Simulation summary

formula & symmetry & system & theory & remark & result \\
\hline
TaNbS2Se2 & C2/m & - & DFT-PBE & - & density of states within about 0.2 eV of the Fermi level 0.516 states/eV per atom \\
PtSrSi & P2_13 & (001)-oriented surface, 6.5 Å slab & AM05 & - & density of states within about 0.2 eV of the Fermi level 0.418 states/eV per atom \\
B2 AlNi & - & (110)-oriented surface, 10.1 Å slab & DFT-PBEsol & - & density of states within about 0.2 eV of the Fermi level 0.492 states/eV per atom \\
delafossite CuPrO2 & - & - & DFT-PBE & - & density of states within about 0.2 eV of the Fermi level 1.168 states/eV per atom; mean Fermi velocity 0.574 10⁵ m/s; spin polarisation near the Fermi level 100 %; largest spin moment on one atom 1.903 μB \\
Ni2LaSi & R-3m & - & DFT-PBE & - & density of states within about 0.2 eV of the Fermi level 0.723 states/eV per atom; mean Fermi velocity 4.253 10⁵ m/s \\
hcp Rh & - & (0001)-oriented surface, 17.5 Å slab & DFT-PBEsol & - & density of states within about 0.2 eV of the Fermi level 1.716 states/eV per atom \\
ordered NiGe0.5Si0.5 & Pmc2_1 & (010)-oriented surface, 5.7 Å slab & DFT (LDA) & - & density of states within about 0.2 eV of the Fermi level 0.639 states/eV per atom \\
Ti2CN & C2/m & - & DFT-r2SCAN & - & density of states within about 0.2 eV of the Fermi level 0.308 states/eV per atom \\
HgK2As & P6_3/mmc & (10-10)-oriented surface, 4.5 Å slab & DFT-PBE & - & density of states within about 0.2 eV of the Fermi level 0.414 states/eV per atom \\
Ni9Fe2Mn & P-3m1 & (0001)-oriented surface, 18.2 Å slab & DFT-PBEsol & - & density of states within about 0.2 eV of the Fermi level 0.809 states/eV per atom; spin polarisation near the Fermi level -49.63 %; largest spin moment on one atom 3.078 μB \\
NbHfC2 & - & (11-20)-oriented film, ~8 Å thick ({110} of the parent cubic lattice), outermost Nb replaced by V & DFT-PBEsol & - & density of states within about 0.2 eV of the Fermi level 0.301 states/eV per atom \\
YAg2 & I4/mmm & (100) surface, 5.4 Å film & PW91 & - & density of states within about 0.2 eV of the Fermi level 0.822 states/eV per atom \\
NbScSi2 & Pmc2_1 & (010)-oriented surface, 10.4 Å slab & DFT (LDA) & - & density of states within about 0.2 eV of the Fermi level 0.690 states/eV per atom \\
SnMgTiTe4 & R3m & - & rVV10 & - & density of states within about 0.2 eV of the Fermi level 0.505 states/eV per atom; spin polarisation near the Fermi level 55.03 %; largest spin moment on one atom 0.362 μB \\
FeCo & Pm-3m & (110)-oriented surface, 9.9 Å slab & DFT-PBEsol & - & density of states within about 0.2 eV of the Fermi level 0.664 states/eV per atom; spin polarisation near the Fermi level -56.78 %; largest spin moment on one atom 2.819 μB \\
FeB-type TiSi & Pnma & (100)-oriented surface, 12.9 Å slab & WC & - & density of states within about 0.2 eV of the Fermi level 0.507 states/eV per atom \\
VNbO4 & I4_1md & (110)-oriented surface, 9.4 Å slab & DFT-PBEsol & - & density of states within about 0.2 eV of the Fermi level 0.421 states/eV per atom; spin polarisation near the Fermi level 88.23 %; largest spin moment on one atom 1.386 μB \\
Cu3Fe & P4/mmm & (110)-oriented surface, 3.6 Å slab & DFT-PBE & - & density of states within about 0.2 eV of the Fermi level 0.581 states/eV per atom; spin polarisation near the Fermi level -39.67 %; largest spin moment on one atom 2.851 μB \\
MoSi2-type PdZr2 & - & (100)-oriented surface, 5.0 Å slab & WC & doubtful: the cell's symmetry or starting geometry may have kept it from a lower structure & density of states within about 0.2 eV of the Fermi level 1.358 states/eV per atom \\
TaC & - & (001)-oriented film, ~13 Å thick, outermost Ta replaced by Nb & DFT-PBEsol & - & density of states within about 0.2 eV of the Fermi level 0.297 states/eV per atom \\
CuGaTe2 & R-3m & (11-20) surface, 8.1 Å film & DFT-PBE & - & density of states within about 0.2 eV of the Fermi level 0.454 states/eV per atom \\
SnTiSe4 & C2/m & atomically thin sheet, 2-layer & PBE+D3(BJ) & - & density of states within about 0.2 eV of the Fermi level 0.226 states/eV per atom \\
Zn2EuP2 & P-3m1 & - & DFT-PBEsol & doubtful & density of states within about 0.2 eV of the Fermi level 0.365 states/eV per atom; spin polarisation near the Fermi level 83.48 % \\
Co & Fm-3m & (111) surface, 8.1 Å film & PW91 & - & density of states within about 0.2 eV of the Fermi level 0.802 states/eV per atom; spin polarisation near the Fermi level -62.42 %; largest spin moment on one atom 1.767 μB \\